Calculated properties

non-crystalline In-Zn oxide of metal composition In:Zn = 5:1, O atom (bonded to 3 In; 3.19 Å from the defect) at an O vacancy (charge +2; the missing O was bonded to 4 In; nearest metals In at 2.3 Å, In at 2.5 Å, In at 2.6 Å, In at 2.7 Å and Zn at 3.2 Å)
functional: LAK on r²SCAN geometries
remark: such values missed their lab check; a learned potential made the glass
quadrupole coupling C_Q of ¹⁷O: 5.81 MHz

CO adsorbed on Si-terminated tetragonal WSi2(112)
functional: RPBE//rev-vdW-DF2
remark: the same calculation in rev-vdW-DF2 missed its lab check
adsorption energy (negative if bound): -0.40 eV
formation energy (against CH4(g), H2O(g) and H2(g)): 2.32 eV

Sb interstitial in a-Al2O3, charge state +1, averaged over cells
functional: PBEsol on r²SCAN geometries
remark: not checked against measurements; a learned potential made the glass; a lower path may be missing
barrier to migrate 10 Å from its lowest site: 4.20 eV

InGaZnO4 (amorphous, quench rate = 270 K/ps), O atom (bonded to 2 In and 2 Zn; 3.19 Å from the defect) at an O vacancy (charge 0; the missing O was bonded to 1 In, 1 Ga and 1 Zn; nearest metals Ga at 1.6 Å, In at 2.4 Å, Zn at 2.5 Å, Zn at 2.8 Å and In at 3.0 Å)
functional: LAK on r²SCAN geometries
remark: such values missed their lab check; a learned potential made the glass; it may ionize in a larger cell
quadrupole coupling C_Q of ¹⁷O: -2.96 MHz